{"compound": "aluminum nitride", "system": "Mn-for-Al substitution, charge 0, spin 2, about C3v symmetry, nucleus: Al with 4 N at 1.89 to 1.92 Å, 4.93 Å from the atom with the most spin", "method": "PBEsol on HSE06 geometries", "²⁷Al quadrupolar coupling constant [MHz]": 2.76, "spin-up minus spin-down electron count in the atom's Voronoi cell [electrons]": 0.000}
{"compound": "α-alumina", "system": "F-for-O substitution neighboring a Mg-for-Al substitution, charge +1, spin 1/2, about C1 symmetry, nucleus: Al with 6 O at 1.82 to 2.08 Å, 2.08 Å from the atom with the most spin", "method": "r2SCAN on HSE06 geometries", "remark": "HSE06, which gave the structure, may spread the hole too far", "²⁷Al quadrupolar coupling constant [MHz]": 3.46, "spin-up minus spin-down electron count in the atom's Voronoi cell [electrons]": -0.004}